one H2S molecule on free-standing graphene with a ten-atom hole (two fused rings) whose 8 rim atoms each carry one H was studied in HSE06-D3(BJ) on r2SCAN+rVV10 geometries (remark: r2SCAN+rVV10 missed its lab check on the few such cases measured; a lower path may be missing; partly strain, at r2SCAN+rVV10's lattice constant), where its E_TS − E_sheet − E_gas for permeation equals 0.44 eV and its activation barrier E_a for the physisorbed species to penetrate the sheet equals 0.71 eV.